Simulation summary

W-Cu-Ni compound W2CuNi (P4/mmm, No. 123) by PET-OMat-S (machine-learned potential) → elastic stiffness constant C44 142.1 GPa, Poisson's ratio (Voigt–Reuss–Hill average) 0.352
silver thioaluminate (AgAlS2) (P6_3/mmc, No. 194) by GGA-PBEsol → lowest zone-center optical phonon frequency (negative if imaginary) 18.33 cm⁻¹, average high-frequency dielectric constant 7.322, orientationally averaged refractive index in the long-wavelength limit 2.706, optical birefringence (extraordinary minus ordinary) 0.254 [measured: AgAlS2 (chalcopyrite, I-42d): refractive index 2.3]
stannic selenide (SnSe2) (I-42d, No. 122), in the GeSe2 lattice by r²SCAN (remark: without LO-TO splitting) → ω_max(Γ) 262 cm⁻¹
tricopper silicide (Cu3Si) (Pmmm, No. 47) by LDA → density of states N(E) averaged over approximately EF ± 0.2 eV 0.312 states/eV per atom, mean Fermi speed 8.378 10⁵ m/s, intraband plasma frequency ωp (isotropic average) 7.807 eV, ρ × λ (directional average) 7.931 10⁻¹⁶ Ω m²
Ba4P2O (Cmce, No. 64), (001) plane strained biaxially by +1% by r²SCAN → maximum distance from O to its first-shell neighbors 2.999 angstrom, out-of-plane strain normal to (001) -1.064 %
BaLaHf2O6 (barium lanthanum hafnium oxide) (P4/mmm, No. 123) by HSE → enthalpy of formation -3.3 eV/atom
MnBaSO (P2_1/m, No. 11) by r2SCAN+rVV10 → V/N 20 Å³ per atom
Cd2HgZnS4 (P-4m2) by LDA → lowest zone-center optical phonon frequency (negative if imaginary) 26.03 cm⁻¹
Mn-Co-Al compound Mn2CoAl (F-43m, No. 216), +1% strain applied along the [001] axis by r²SCAN → lowest zone-center optical phonon frequency (negative if imaginary) 168.8 cm⁻¹
InGa4AlSb6 (P3m1) by GGA-PBEsol → V/N 30 Å³ per atom
Mg3Ba3SbAs2H3 (R3, No. 146) by WC → enthalpy of formation -0.9 eV/atom
PtN2O2 (R-3m) by HSE06+D3 → unit-cell parameter a 3.122 angstrom, density 6.148 g/cc, ⟨dNN⟩ 1.653 angstrom, shortest Pt nearest-neighbour distance 2.020 angstrom, maximum distance from Pt to its first-shell neighbors 2.020 angstrom